Calculated properties

shorted metal-ferroelectric-metal structure of Pca2_1 Hf<sub>0.5</sub>Zr<sub>0.5</sub>O<sub>2</sub>(001) with Mo(110) as top and bottom electrodes, 8 cation planes thick, ordered alloy, bcc Mo strained to fit the film, abrupt single-domain model, polarization counted from cubic fluorite, with 1/2 F added for each outermost cation at its top interface, polarized away from the top interface | LDA on r2SCAN+rVV10 geometries (remark: not checked against measurements; includes any change in the interface's reconstruction) | energy change from the stoichiometric interface (relative to F2 at 0 K, uncorrected) -4.19 eV per F added